DFT results

| compound | symmetry | method | result |
|---|---|---|---|
| orthorhombic lanthanum silver oxysulfide | Pcca | r²SCAN | E(VB) − E(VB−1) 0.04 eV |
| tetragonal Sr2Cu3AgGa4 | P-4m2 | r²SCAN | formation energy per atom -0.30 eV atom⁻¹ |
| MgPd3Pt2 | P21/m | r²SCAN | density of states at the Fermi energy including spin-orbit interaction 0.88 per eV per atom |
| C6H4F8N2P4 | P-1 | r2SCAN+rVV10 shifted to the HSE06 gap | refractive index approximately perpendicular to (001) at a wavelength of 589 nm 1.67; refractive index at 589 nm for light polarized at 10° to a 1.68; RI at 589 nm (vibration direction 12° from b) 1.75 |
| rhombohedral La3MgAl8 | R3m | r²SCAN | reflectivity (450 nm) 65 %; reflectivity (550 nm) 67 %; reflectivity (633 nm) 67 %; reflectivity (650 nm) 67 % |
| Nb3FeN | Cmcm | r²SCAN | calculated bandgap 0.00 eV |
| tetragonal TiRuZn | I4mm | r²SCAN | calculated bandgap 0.31 eV |
| orthorhombic BaAgCmSe3 | Cmcm | r2SCAN+rVV10 shifted to the HSE06 gap | calculated absorption onset energy minus bandgap 0.47 eV; direct absorption onset at α = 10 μm⁻¹ 3.13 eV; direct absorption coefficient at 589 nm 0.00 per μm; theoretical maximum power conversion efficiency of a 0.5 μm thick solar cell from direct absorption 8.5 % |
| trigonal KCoTc2O8 | P-3 | r2SCAN+U | local magnetic moment on Co 2.49 μ_B; local magnetic moment on Tc -0.17 μ_B |
| orthorhombic K2AmF6 | Immm | r²SCAN | b-axis hole mass m_h,b 43 m_0 |
| Ba2YTiO6 | Fm-3m | r²SCAN | electric field gradient (EFG) V_zz at barium nuclei 0.00 ×10²¹ V/m²; electric field gradient (EFG) V_zz at yttrium nuclei 0.00 ×10²¹ V/m²; electric field gradient (EFG) V_zz at titanium nuclei 0.00 ×10²¹ V/m²; electric field gradient (EFG) V_zz at oxygen nuclei -2.75 ×10²¹ V/m²; electric field gradient asymmetry η at the oxygen nucleus 0.00; magnitude of the O quadrupole coupling constant 1.70 MHz |
| monoclinic GdPSeS3 | P2_1/m | r2SCAN+rVV10 | maximum local spin magnetic moment μ_spin within a sphere 6.98 μ_B |
| RaGa2Br8 | C2/m | r2SCAN+rVV10 | electron effective mass 0.39 m_0 |
| Rb3SbO4 | I-42m | r2SCAN+rVV10 | formation energy per atom -1.68 eV atom⁻¹ |
| triclinic Rb2Pu3AsO12 | P1 | HSE06 | calculated bandgap 1.95 eV |
| Cs3CuSn4 | Pmmn | r²SCAN | energy above the convex hull 8 meV per atom; cohesive energy 2.69 eV atom⁻¹; volumetric mass density 4.53 g/cc; formation energy with SOC -0.318 eV atom⁻¹ |